We ran DFT-r2SCAN on a potassium-for-dysprosium substitution in cubic Dy2O3 (on the 8a site with 6 O neighbours at a mean 2.28 Å) and found that its dNN(K–O) at q = -1 is 2.55 Å and its displacement of K from the lattice site in charge state -1 is 0.01 Å.
We ran rev-vdW-DF2 on Al(Me-amd)(CH3)2 adsorbed on Al/Cu-terminated η2-CuAl(001) (axes b < c < a) (Me-amd: N,N'-dimethylacetamidinate) (remark: this method missed its lab check on binding energies) and found that its ΔG of adsorption at 200 °C and a pressure of 10 Pa, harmonic adsorbate model is -0.22 eV, its ΔG of adsorption at 300 °C and a pressure of 10 Pa, harmonic adsorbate model is 0.14 eV and its ΔG of adsorption at 400 °C and a pressure of 10 Pa, harmonic adsorbate model is 0.48 eV.